NpTe in Fm-3m, I substituting for Te, 1 in 16
functional: PET-OMat-S (machine-learned potential)
substitution energy: 1.03 eV

Mg₃CdZn₂S₆ in R3m, #160, O_S defect (site 5 of 6), on 1 of 18 sublattice sites
functional: r2SCAN+D3(BJ)
remark: doubtful: it includes the strain energy of another functional's geometry
substitution energy: -0.89 eV

ZrTiTe₄ in P2/m, #10, Cu_Ti defect, on 1 of 4 sublattice sites
functional: DFT (LDA)
remark: doubtful: it includes the strain energy of another functional's geometry
substitution energy: 3.16 eV

SnMoSe4, Cl substituting for Se (next to 2 Mo and 1 Sn) in a sheet, 1 in 24
functional: SevenNet-l3i5 (machine-learned potential)
substitution energy: -0.47 eV

Cr3Si-type Nb₃Al, Re_Nb defect, on 1 of 24 sublattice sites
functional: r2SCAN+rVV10
substitution energy: -0.32 eV

Pd13B2 in P-1, Pt substituting for Pd (site 6 of 7), 1 in 26
functional: r2SCAN+SOC
remark: doubtful: it includes the strain energy of another functional's geometry
substitution energy: 0.04 eV

CdZnO₂ in I4̄2d, #122, Cu_Zn defect, on 1 of 8 sublattice sites
functional: DFT-PBEsol
substitution energy: 2.56 eV

MgCdSSe in P3m1, #156, Sb_S defect (site 3 of 3), on 1 of 9 sublattice sites
functional: DFT (LDA)
remark: doubtful: it includes the strain energy of another functional's geometry
substitution energy: 3.71 eV